Computed values

K5AuP2 [P63/mmc]
functional: r2SCAN+rVV10
band-gap shift per unit pressure: 117 meV/GPa
calculated ∂E<sub>g</sub>/∂(ln V): -2.57 eV
calculated a<sub>V</sub> (lowest direct gap): -3.09 eV
bulk modulus: 22.1 GPa

LaTiPt<sub>2</sub>Cu [I-4m2, no. 119]
functional: DFT-r2SCAN
real part of the dielectric function at 633 nm: 5.1
imaginary part of the dielectric function at 633 nm: 17

C<sub>16</sub>H<sub>26</sub>N<sub>2</sub>S<sub>2</sub> [P-1, no. 2]
functional: r2SCAN+rVV10
nitrogen electric field gradient (V<sub>zz</sub>): -12.3 ×10²¹ V/m²
EFG asymmetry (N): 0.04
N quadrupolar coupling constant C<sub>Q</sub> (absolute value): 6.10 MHz
highest nuclear quadrupole resonance frequency of nitrogen: 4.63 MHz
sulfur electric field gradient (V<sub>zz</sub>): 17.7 ×10²¹ V/m²
EFG asymmetry (S): 0.81

GdSiO [R-3m]
functional: DFT-r2SCAN
ab-plane effective electron mass: 0.46 mₑ
electron effective mass m<sub>e</sub>* along the c direction: 1.6 mₑ